Na2HF (P4/mmm) by DFT (PBEsol) => lattice constant a 3.323 Å, lattice constant c 4.686 Å, density 2.118 g/cm³, mean distance to the nearest neighbour 2.343 Å, shortest distance between two atoms 2.343 Å
Cd5HgSeTe5 (P1) by DFT (PBEsol) => lattice constant a 4.555 Å, lattice constant b 8.734 Å, lattice constant c 10.83 Å, density 6.136 g/cm³, mean distance to the nearest neighbour 2.758 Å, mean distance from Se to its 4 nearest neighbours 2.678 Å
Ca₂CdGe (Fmmm, orthorhombic), Hf_Ca center (14-fold site), x_Hf = 6.25% by DFT (PBE) => density of states within about 0.4 eV of the Fermi level 0.452 states/eV per atom
orthorhombic nickel monogermanide (Pnma, orthorhombic) by WC => density of states within about 0.4 eV of the Fermi level 0.311 states/eV per atom
Cs₂MoTlF₆ (Fm3̄m, cubic) by DFT (r2SCAN) => largest spin moment on one atom 1.706 μB
R8 germanium (R3̄, rhombohedral) by DFT (PBEsol) => lattice constant a 9.865 Å, lattice constant c 5.859 Å, density 5.862 g/cm³, mean distance to the nearest neighbour 2.484 Å, shortest distance between two atoms other than H 2.484 Å [experiment: Ge (diamond cubic, Fd-3m): density = 5.36 g/cm³]
Ga3Te2Se (Cm), sheet, 2 layers by PBEsol+D3(BJ) => ionization potential 5.07 eV
InGa₃Te₂Se₂ (P3m1, trigonal), Sb_Te center (next to 3 In), 1 of 8 replaced by PBE+D3(BJ) (remark: doubtful) => lattice constant c 16.51 Å, mean distance from the doped site to its 3 nearest neighbours 2.830 Å
WMoGe₂Si₂ (Cm, monoclinic) by PET-OMat-S (machine-learned potential) => volume 14.5 Å³/atom
PtSeTe(010) surface (Cm, monoclinic), d_slab = 3.9 Å by DFT (r2SCAN) => density of states within about 0.2 eV of the Fermi level 0.343 states/eV per atom
W₃GeSi₅ (Fmm2, orthorhombic) by DFT (PBE) => density of states within about 0.4 eV of the Fermi level 0.143 states/eV per atom
B₄N₃P(010) surface (Cm, monoclinic), d_slab = 5.5 Å by DFT (PBE) (remark: doubtful: the cells may differ in a second way, such as a distortion that only some of them made, so their differences needn't come from the stated change) => electron affinity 3.02 eV
YSc3In2N6 (C2/m), (100) surface, 14.6 Å film by DFT (PBEsol) => computed band gap 0.00 eV
boron monophosphide, slab cut parallel to the (110) plane, thickness ≈ 11 Å, As substituted for the outermost P by vdW-DF-C09 => electron affinity 4.92 eV
Ta₂AsP(100) surface (Imm2, orthorhombic), d_slab = 10.1 Å by DFT (PBEsol) => mean distance to the nearest neighbour 2.490 Å, distance between the film's outermost nuclei 8.777 Å, shortest distance between two atoms 2.362 Å
NaLi₃Nb₄N₈ (R3̄m, rhombohedral) by DFT (PBEsol) (remark: doubtful: the cell and its end members may not have kept one structure) => energy of mixing from NaNbN2 and LiNbN2 in the R-3m structure 20.62 meV/atom